DFT results

Al(CH3CH(CH2)CH3)(acac) adsorbed on Al/Ni-terminated NiAl(110), acac: acetylacetonate by optB88-vdW//rev-vdW-DF2 (remark: the same calculation in rev-vdW-DF2 missed its lab check) → formation energy ΔE$_{f}$ with respect to solid aluminum and gaseous CH$_{4}$, H$_{2}$O and H$_{2}$ 4.11 eV
bare Ru(0001) surface, ordered monolayer of the alkyne C8H6 (R-C≡CH → RCC* + ½ H2, R = phenyl), 1-molecule cell, 3.17 molecules/nm² by BEEF-vdW on rev-vdW-DF2 geometries (remark: this kind of calculation missed its lab check; such changes were mostly too negative) → coating-induced work function change -0.99 eV
TaSi$_{2}$ (P6$_{2}$22), Au diffusion via vacancies, replacing silicon, with a silicon-site vacancy as its partner by PBEsol on r2SCAN geometries (remark: not checked against measurements) → impurity–vacancy binding energy (positive if attractive) 0.03 eV
the Σ41 (910)[001] symmetric tilt grain boundary in bcc Mo by r²SCAN (remark: not checked against measurements; may depend on the cell's size) → interfacial work of separation 5.44 J m-2
amorphous indium gallium zinc oxide with an atomic ratio of In:Ga:Zn = 4:2:3, O atom (neighbours Ga at 1.82 Å (which has 4 O), Zn at 1.95 Å (4 O), In at 2.23 Å (5 O)), pristine, quenched model 2, 1 eV broadening, energies calibrated against the measured ZnO peak by LAK with a full core hole on r2SCAN geometries (remark: such values missed their lab check; a learned potential made the glass) → O K-edge onset energy (σ = 0.25 Mb) 531.82 eV, absorption-weighted mean photon energy ⟨E⟩ at the O K edge from 528 to 548 eV 538.45 eV, position of the 1st of 3 absorption peaks at the O K edge 535.0 eV, position of the 2nd of 3 oxygen K-edge absorption peaks 540.0 eV, O K-edge absorption peak energy (3rd of 3 peaks) 543.4 eV
gas-phase dissociation PMe2Ph⁺ → PMe2 + Ph⁺ by ωB97M-V//ωB97X-D3(BJ) (remark: not checked against measurements) → ΔE of dissociation at 0 K 4.23 eV
Si-terminated hexagonal MoSi$_{2}$(10$\bar{1}$1) with one Mo atom 4.6 Å below the surface replaced by F, off-site relaxation of F by BEEF-vdW on rescaled rev-vdW-DF2 geometries (remark: the same calculation in rev-vdW-DF2 missed its lab check on pure metals) → formation energy of substitutional F on the Mo site relative to HF(g) − 1/2 H$_{2}$(g) and Mo(s) 3.94 eV
amorphous Si3N4 with 4.3 NH2 and 4.3 NH per nm², tricarbonyl(cycloheptatriene)molybdenum adsorbed on a full inhibitor layer of acetylacetone (enol) (bound by Hacac + NH2* → C5H7O2* + NH3; 3.4 per nm²), less one molecule per cell,, 1.16 nm² cell, gas at 10 Pa by transition-state theory on HSE06-D3(BJ)//r2SCAN+rVV10 (remark: not checked against measurements; one patch of a glass that a learned potential made; the slab has a lower form; with estimated vibrations) → log10 θ$_{eq}$ of the intact molecule at 250 °C, neglecting reactions -8.1
polar orthorhombic (Pca21) ZrO2 with Ti on 3.12% of the cation sites, stress-free, one quasi-random Zr31TiO64 cell, uniform polarization reversal with the polar and spacer layers swapping roles by r2SCAN+rVV10 (remark: the band's highest image may be no saddle; another path to the same state is lower) → cell volume per cation at the saddle point 36.62 Å^3, theoretical E$_{gap}$ (at the transition state) 4.0 eV
bare α-quartz SiO2(0001), closed by siloxane bridges, reaction HfCl4 → HfCl3* + Cl* (dissociative adsorption), slab model with a 1.44 nm² lateral cell by r2SCAN+rVV10 (remark: may be largely strain) → product-state bond length of the newly formed Hf–O bond 1.87 Å, product-state bond length of the newly formed Cl–Si bond 2.08 Å
alpha-Ga$_{2}$O$_{3}$ (R$\bar{3}$c), substitutional Si on the O site (Si$_\text{O}$) by DD-RSH-CAM (remark: an unsure finite-size correction; the host's gap may be too wide) → transition level (6+/4+) above E$_{v}$ 3.61 eV, transition level (6+/4+) below E$_{c}$ 2.30 eV
slab model of the tetragonal ZrO$_{2}$ (112) surface (P42/nmc, free-standing, 8 cation layers), Miller indices referred to a 3.6 × 3.6 × 5.2 Å cell, 1 HF adsorbed per 37 Å² surface cell on each side by r2SCAN+rVV10 (remark: not checked against measurements; it may have no barrier to the lower form; only metastable) → cation interlayer relaxation Δd_1,2 vs. bulk (counted from the surface inward, top and bottom averaged) -7.8 %, cation interlayer relaxation Δd_2,3 vs. bulk (counted from the surface inward, top and bottom averaged) 3.4 %, cation interlayer relaxation Δd_3,4 vs. bulk (counted from the surface inward, top and bottom averaged) 0.5 %, cation interlayer relaxation Δd_4,5 vs. bulk (counted from the surface inward, top and bottom averaged) -1.3 %
interstitial H in a non-crystalline In-Ga-Zn mixed oxide (In:Ga:Zn = 1:2:1 by moles of metal), charge state +1, H forms a hydroxyl on an O with two In neighbours (2.17, 2.26 Å) and one Zn (2.26 Å), nearest other O 2.4 Å from H by r²SCAN (remark: a learned potential made the glass; this method's wavenumbers just missed their lab check) → ω(O-H), harmonic stretch 3648 cm⁻¹, d_O-H 0.971 Å, Bader charge of H 0.58 e
ordered Ga$_{0.125}$Al$_{0.875}$N (Cm), substitutional P on the Ga site (P$_\text{Ga}$), atomically ordered alloy by HSE (remark: a further charge may be stable) → most positive stable charge state 2 e, lowest stable charge state 0.00 e
gas-phase reaction SnH3(hmds) → SnH2 + SiMe3(NHSiMe3), hmds: bis(trimethylsilyl)amido by PBE0-D3(BJ) (remark: not checked against measurements) → ΔH$_{rxn}$ at 298 K 84.1 kJ/mol, reaction entropy change at 298 K, 1 bar 170 J/(mol K)
4H-SiC (P6$_{3}$mc), substitutional W on the Si site (W$_\text{Si}$), 4H polytype, charge -1, spin 3/2, on the hexagonal site of Si, about C3v symmetry, nucleus: Si with 4 C at 1.85 to 1.90 Å, 3.05 Å from the atom with the most spin, mean of 3 alike by DD-PBE0 on HSE06 geometries → site spin magnetisation (Voronoi-cell integration) 0.079 electrons
transition state of the gas-phase ligand metathesis of IrCl₃ with Si₂H₆ yielding IrHCl₂ and SiH₃SiH₂Cl, triplet path by ωB97X-D3(BJ) → r_Si–Cl (forming bond) 2.69 Å, MBO of the forming Si–Cl bond 0.38
CH2CCH adsorbed on Si-terminated IrSi(011) (axes b < a < c) by RPBE//rev-vdW-DF2 (remark: the same calculation in rev-vdW-DF2 missed its lab check) → formation energy relative to CH$_{4}$(g) and H$_{2}$(g) 4.58 eV
bare (100) face of TiN, reaction C4H9S* → C4H8 + SH* at a full inhibitor layer of butanethiol (bound by BuSH → C4H9S* + ½ H2; 5.6 per nm²), 1.78 nm² of surface per supercell by transition-state theory on optB88-vdW//r2SCAN+rVV10 (remark: r2SCAN+rVV10 missed its lab check on layers' densities and losses; with estimated vibrations) → forward activation energy from the Arrhenius equation at 250 °C 2.54 eV, base-10 logarithm of the forward rate constant in s⁻¹ at 250 °C -10.9, common logarithm of the rate coefficient for the reverse process (per second) at 250 °C -5.7, log10 of the desorption rate constant of the gaseous product in s⁻¹ at 250 °C 12.3
GaN (P63mc) with Zn on 2.78% of the Ga sites (1.2×10²¹ cm⁻³), periodic array of neutral dopants, at the undoped r2SCAN lattice, no spin-orbit coupling by LAK on r2SCAN geometries (remark: not checked against measurements) → rms hole–impurity matrix element times supercell volume at momentum transfer 0.61 Å⁻¹, 0.17 eV from the band edge 56 eV Å³
freestanding HfO$_{2}$ membrane with (100) faces and 6 cation layers, derived from the centrosymmetric Pbcn polymorph, Miller indices refer to a 4.9 × 5.7 × 5.2 Å cell, 1 O per 30 Å² cell on each surface replaced by 2 F each by r2SCAN+rVV10 (remark: not checked against measurements) → surface energy per unit area (mean of both faces, relative to the crystal and free HF and H2O at 0 K) 0.7 J m-2, energy with respect to the bulk monoclinic (P21/c) phase and isolated HF and H$_{2}$O molecules at 0 K 337.6 meV per cation, ΔE$_{bulk}$ of the parent phase relative to the m-phase (P21/c) 120.4 meV per cation, ΔE per O → 2 F exchange vs. the bare slab (HF in, H$_{2}$O out, negative if favorable) -3.048 eV, unsigned vacuum potential jump ΔV$_{vac}$ between opposite faces 0.00 eV, IP − IP_bare (each from the bulk valence band edge and averaged over both faces) 0.73 eV
clean Cu(111) surface, reaction C6H4N3* + H2 → benzotriazole + H* at a full inhibitor layer of benzotriazole (bound by benzotriazole → C6H4N3* + ½ H2; 4.7 per nm²), 10 Pa gas pressure, 1.48 nm² cell by transition-state theory on r2SCAN+rVV10 (remark: this method missed its lab check on layers' densities and losses; other bonds change too) → Arrhenius-form activation energy for release of the gaseous product from the surface at 250 °C 1.35 eV, log10(A$_{des}$ / s⁻¹) for the gaseous product at 250 °C 18.2, log10 of the desorption rate constant of the gaseous product in s⁻¹ at 250 °C 5.3
polar Pca2₁ HfO$_{2}$ containing Sr on 3.12% of cation sites together with compensating O-site vacancies on 1.56% of O sites, (111) film, equibiaxial strain 0%, one SQS realization, cell contents Hf$_{31}$SrO$_{63}$ by r2SCAN+rVV10 → volume per cation site 33.36 Å^3, avg. polar displacement of anions vs. ideal fluorite lattice sites 0.282 Å, in-plane film stress, averaged over the two in-plane directions (tensile > 0) 0.0 GPa
gas-phase dissociative ionization e⁻ + Ru(iPrCp) → Ru + iPrCp⁺ (rearranged) + 2 e⁻ by r2SCAN-D4//ωB97X-D3(BJ) (remark: not checked against measurements; an atom's spin-orbit lowering may be too small) → reaction threshold energy from thermochemistry at 0 K 10.16 eV
polar orthorhombic (Pca21) HfO2 with Bi on 6.25% of the cation sites and compensating vacancies on 1.56% of the O sites, stress-free, one quasi-random Hf30Bi2O63 cell, single domain, axis 1 the long one and 3 along the polarization as counted from fluorite by DFT-LDA (remark: not checked against measurements) → C$_{44}$ 90 GPa, C$_{55}$ 90 GPa, C$_{66}$ 126 GPa
amorphous InGaZnO4 of low density (5.24 g/cm³), Zn atom (bonded to 5 O; 3.41 Å from the defect) at an O vacancy (charge +2; the missing O was bonded to 1 In, 1 Ga and 2 Zn; nearest metals In at 2.3 Å, Zn at 2.4 Å, Zn at 2.5 Å, Ga at 2.8 Å and Zn at 3.4 Å) by r²SCAN (remark: such values missed their lab check; a learned potential made the glass; the sign means little, as η is near 1) → ⁶⁷Zn quadrupolar coupling constant C_Q 17.9 MHz, η$_{Q}$ 0.92
amorphous Al2O3 with 7.2 OH per nm², surface O atom (bonded to H and Al, and to B of the adsorbate; 0.2 Å below the adsorbate-free surface's top heavy atom) beside intact adsorbed BF3, coverage 0.90 per nm² by r2SCAN on r2SCAN+rVV10 geometries (remark: one small patch, and a learned potential made the glass; the surface is metastable, as it has a lower form; a bond of the surface opens) → initial-state Bader charge of O (no core hole) -1.48 e, Bader charge on O in the core-hole state, including the charge of the hole -0.88 e
fcc Rh(001)/N/fcc Rh(001) junction with 6.9 N atoms per nm², bottom-to-top order, close-packed directions parallel by LAK + Landauer transport (remark: the same calculation in r2SCAN missed its lab check on sharp joins of pure metals; an idealized interface) → RA product 0.506 fΩ m², mean electron reflection probability 54.9 %, ballistic Landauer conductance per unit area 1.085 ×10¹⁵ S/m²
an intermediate of the gas-phase silylation RhCl(PF3)2 + SiH2Cl2 → Rh(SiHCl2)(PF3)2 + HCl, singlet, whose only reacting bonds are the old Rh-Cl and the new Rh-Si by ωB97M-V//ωB97X-D3(BJ) (remark: not checked against measurements) → enthalpy at 298 K with respect to the infinitely separated reactants -99.7 kJ/mol
gas-phase reaction SnCl3(OSiH3) → SnCl3 + OSiH3 by PBE0-D3(BJ) → d(Sn-O) to the leaving ligand in the reactant 1.920 Å, overall Wiberg-Mayer bond order between the leaving ligand and the rest of the complex 0.73, relaxed force constant of the bond that breaks 365 N/m, QTAIM charge of the leaving ligand in the reactant -0.62 e, electronic bond dissociation energy without fragment relaxation 367 kJ/mol
gas-phase oxidative addition Ru(C2H5)Cp(CO) + CH3CH2I → Ru(C2H5)2CpI(CO) by r2SCAN-D4//ωB97X-D3(BJ) (remark: the same calculation in ωB97M-V missed its lab check on transition metals' reaction enthalpies) → Δ$_{r}$H(298 K) -47.9 kJ/mol
SiH$_{4}$ on GaN(0001) covered by Cl at three-quarters of a monolayer, counted per top Ga atom, molecular adsorption, coverage 0.95 nm⁻² by rev-vdW-DF2//r2SCAN+rVV10 (remark: not checked against measurements; the slab has an unscreened polarization field) → energy of adsorption, negative when adsorption is favorable -0.15 eV